Computed values

compound	symmetry	system	functional	electron affinity [eV]
Al3GaP3As	-	(11-20)-oriented film, ca. 10 Å thick, in the ordered crystal's own setting	LDA	4.12
CsKSiH6	F-43m	(110) surface, 8.6 Å film	PBEsol	2.24
HfWO4	I41md	(110) surface, 7.2 Å film	r²SCAN+D3(BJ)-ATM	3.93
BiZnSrH	P3m1, trigonal	(11-20) facet, 6.7 Å thick	r²SCAN+D4	2.80